Simulation summary

ordered Ga0.5Al0.5P (Pmn21), (100) surface plane, slab thickness = 3.8 Å by PBEsol → nearest-neighbor distance averaged over all atoms 2.290 angstrom, height difference between the highest and lowest nuclei in the film 2.310 angstrom, shortest interatomic contact 2.283 angstrom
CuPt-ordered Ga2AsSb (R3m), (11-20) surface, 8.3 Å film by PBEsol → nearest-neighbor distance averaged over all atoms 2.502 angstrom, height difference between the highest and lowest nuclei in the film 7.184 angstrom, shortest interatomic contact 2.448 angstrom
CNTi2 (R-3m), (10-10) surface plane, slab thickness = 5.2 Å by PBE → nearest-neighbor distance averaged over all atoms 1.953 angstrom, height difference between the highest and lowest nuclei in the film 4.168 angstrom, shortest interatomic contact 1.927 angstrom
FeB-type SiTi (Pnma), (100) surface plane, slab thickness = 9.7 Å by PBEsol → nearest-neighbor distance averaged over all atoms 2.442 angstrom, height difference between the highest and lowest nuclei in the film 8.068 angstrom, shortest interatomic contact 2.368 angstrom